{"compound": "monoclinic Nb3VO10", "space_group": "No. 6", "method": "r2SCAN+D3(BJ)", "remark": "doubtful: the cell and its end members may not have kept one structure", "formation energy referenced to the P21/m phases of V2O5 and Nb2O5 [meV atom⁻¹]": 29.09}